Simulation summary

monoclinic ThTiO<sub>4</sub> (space group P2<sub>1</sub>/c, no. 14) by DFT-r2SCAN -> net magnetic moment μ 0.00 μB per atom
CaCu2S2 (space group P-3m1) by r2SCAN+rVV10 -> net magnetic moment μ 0.00 μB per atom
monoclinic Na<sub>3</sub>AgSn<sub>2</sub>O<sub>6</sub> (space group C2/m, no. 12) by DFT-r2SCAN -> net magnetic moment μ 0.00 μB per atom
CaHgOCl2 (space group P21/m) by r2SCAN+rVV10 -> net magnetic moment μ 0.00 μB per atom
Si(OH)F3 (space group P-1) by r2SCAN+rVV10 -> net magnetic moment μ 0.00 μB per atom
LaCuSn3 (space group I4mm) by DFT-r2SCAN -> net magnetic moment μ 0.00 μB per atom
SrPd9Bi2P3 (space group P63/mmc) by DFT-r2SCAN -> net magnetic moment μ 0.00 μB per atom
orthorhombic Ra<sub>2</sub>Pd<sub>3</sub> (space group Immm, no. 71) by r2SCAN+rVV10 -> net magnetic moment μ 0.00 μB per atom
monoclinic Cu<sub>2</sub>TiTe<sub>3</sub> (space group C2/m, no. 12) by r2SCAN+rVV10 -> net magnetic moment μ 0.00 μB per atom
hexagonal MgNiZnSi (space group P6<sub>3</sub>mc, no. 186) by DFT-r2SCAN -> net magnetic moment μ 0.00 μB per atom
LiCuBeSi (space group F-43m) by DFT-r2SCAN -> net magnetic moment μ 0.00 μB per atom
LaNi5Sb3 (space group Cmcm) by DFT-r2SCAN -> net magnetic moment μ 0.00 μB per atom
Cs2SnF6 (space group P-3m1) by DFT-HSE06 -> net magnetic moment μ 0.00 μB per atom
tetragonal KHgI (space group P4/nmm, no. 129) by DFT-HSE06 -> net magnetic moment μ 0.00 μB per atom
TiTaTe4 (space group P2/m) by r2SCAN+rVV10 -> net magnetic moment μ 0.00 μB per atom
tetragonal rubidium calcium fluoride (RbCaF<sub>3</sub>) (space group I4/mcm, no. 140) by DFT-HSE06 -> net magnetic moment μ 0.00 μB per atom
hexagonal niobium diboride (NbB<sub>2</sub>) (space group P6<sub>3</sub>/mmc, no. 194) by DFT-r2SCAN (remark: the magnetic order is undecided) -> net magnetic moment μ 0.24 μB per atom
orthorhombic indium oxychloride (InOCl) (space group Pmmn, no. 59) by r2SCAN+rVV10 -> net magnetic moment μ 0.00 μB per atom
Ti3O5 (space group C2/m) by r2SCAN+rVV10 -> net magnetic moment μ 0.09 μB per atom
hexagonal ZrIrSn (space group P-62m, no. 189) by DFT-r2SCAN -> net magnetic moment μ 0.00 μB per atom
rhombohedral In<sub>7</sub>GeIrO<sub>7</sub> (space group R3m, no. 160) by DFT-r2SCAN -> net magnetic moment μ 0.00 μB per atom
tetragonal Ti<sub>5</sub>SiSb<sub>2</sub> (space group I4/mcm, no. 140) by r2SCAN+rVV10 -> net magnetic moment μ 0.00 μB per atom
orthorhombic hafnium titanate (HfTiO<sub>4</sub>) (space group Cmm2, no. 35) by DFT-r2SCAN -> net magnetic moment μ 0.00 μB per atom
hexagonal La<sub>3</sub>HfSb<sub>5</sub> (space group P6<sub>3</sub>/mcm, no. 193) by r2SCAN+rVV10 -> net magnetic moment μ 0.00 μB per atom